First-principles data

Task: estimate the LDA result for a nanosheet of ZrSe3 (space group #11) (layer count 2) (remark: doubtful).
Answer: mean density of states in a window of roughly ±0.2 eV centred on EF 0.100 states/eV per atom

Q: What does r2SCAN+D4 give for Al (space group #225)?
A: The mean density of states in a window of roughly ±0.2 eV centred on EF is 0.357 states/eV per atom and the ⟨vF⟩ is 14.90 10⁵ m/s.